DFT results

(110)-oriented B20 NiSi surface, 9.6 Å film | AM05 | work function: 4.65 eV; vs experiment: NiSi (Pnma): work function = 4.84 eV (approximate value)
Ga2 Se1 Te1 (Cm, no. 8), two-dimensional crystal, 1 layer | DFT (LDA) (remark: doubtful) | E_vac − E_VBM: 5.54 eV